ordered BaIrAl0.5In3.5 (space group P2/m, #10) by DFT-r2SCAN => mean distance from In to its 2 nearest neighbours 2.837 Å, mean distance from Al to its 2 nearest neighbours 2.393 Å
ordered Sc0.5In1.5TiZnN (space group Fmmm, #69) by DFT-r2SCAN => mean distance from In to its 2 nearest neighbours 2.372 Å